Calculations on the PdNi₃GeSi(112̄0) surface in P3m1 (t_film = 7.9 Å) with AM05 yield a density of states within about 0.2 eV of the Fermi level of 0.628 states/eV per atom.